| compound | symmetry | method | remark | result |
|---|---|---|---|---|
| Ti3CN | R3m, rhombohedral | GGA-PBEsol | the magnetic order is undecided | largest atomic moment 0.09 μB; magnetisation 0.08 T; size of the spin polarisation at Fermi level 10 %; lead of parallel spins over the best other order 2 meV per magnetic atom |
| LaIrAs | I4_1md, tetragonal | r²SCAN | - | width of the hyperbolic range of photon energy 0.00 eV; chroma C* 5; lightness L* 75; redness a* -2; yellowness b* 5; least plasma energy over polarisations 2.71 eV |
| NbPO2N2 | I41md | HSE | - | calculated band gap 2.34 eV |
| Mn2HF3 | P4_2/m, tetragonal | HSE | - | frequency of the strongest Raman line in HSE06 1088 cm⁻¹; scattering efficiency of the strongest Raman line above 50 cm⁻¹ in HSE06 53.2 10⁻⁹ per cm and steradian; scattering efficiency of all the Raman lines above 50 cm⁻¹, longitudinal ones aside, in HSE06 105.0 10⁻⁹ per cm and steradian; share of the strongest Raman line in the spectrum's area, in HSE06 51 %; highest vibration at Γ, without the longitudinal shift, in HSE06 1324 cm⁻¹ |